transition-state theory with Eckart tunneling on ωB97M-V//ωB97X-D3(BJ) gives the gas-phase reaction MoCl5 + Si(NH2)(OSiH3)3 → Mo(NH2)Cl4 + SiCl(OSiH3)3 (second reactant: a molecular model of an amino group on oxide; surface modeled: silicon oxynitride) (remark: not checked against measurements; overstated, as the saddle lies below the reactants) a log10 of the rate constant in cm³ molecule⁻¹ s⁻¹ (100 °C, high-pressure limit) of -18.0, a log10 of the rate constant in cm³ molecule⁻¹ s⁻¹ (200 °C, high-pressure limit) of -17.9, a log10 of the rate constant in cm³ molecule⁻¹ s⁻¹ (300 °C, high-pressure limit) of -17.8 and a log10 of the rate constant in cm³ molecule⁻¹ s⁻¹ (400 °C, high-pressure limit) of -17.7.

r2SCAN+rVV10 gives the reaction O-H* + HfI4 → O-HfI3* + HI (first ligand exchange) on hydroxylated m-HfO2(-111), OH_t = 2.3 nm⁻² and OH_br = 2.3 nm⁻² (t = terminal, br = bridging) (1.31 nm² surface cell) (remark: other bonds change too) a zero-point correction to the activation barrier (from the adsorbed state) of -0.18 eV and a zero-point correction to the adsorption energy before reaction of 0.04 eV.

rev-vdW-DF2 predicts that an acac overlayer on the (211) face of iridium (1.09 nm² cell, acac: acetylacetonate) has a work function (0.9 per nm²) of 4.44 eV, a mean Bader charge per adsorbate (0.9 per nm²) of -0.51 e, a work function (1.8 per nm²) of 3.86 eV, a mean Bader charge per adsorbate (1.8 per nm²) of -0.57 e, a work function (2.7 per nm²) of 4.12 eV and a mean Bader charge per adsorbate (2.7 per nm²) of -0.50 e.

GGA-PBEsol gives S substituting for Al at the coincidence interface of NiAl(110) with bcc Ta(110) (one solute atom per 0.70 nm², matched at 2:3 surface cells, rotated by 0°, Ta strained by 0.1% and 0.1%) (remark: the same calculation in r2SCAN missed its lab check; an idealized interface, with no sites tried inside the Ta; the conductor would break within itself first) a Rice-Wang change in the work of separation per solute atom (negative if embrittling) (solute on the Ta fracture surface) of -1.68 eV.